Compound & Space group & Method & Transport spin polarisation P_t (negative for minority spin) [%] \\
\hline
GdMgTl & P6_3mc & DFT-r2SCAN & 0.0 \\
LiCo4Se4 & Pmm2 & DFT-r2SCAN & 0.0 \\
La4Cu2S3 & P-3m1 & DFT-r2SCAN & 0.0 \\
La2RhI2 & R-3m & r2SCAN+rVV10 & 0.0 \\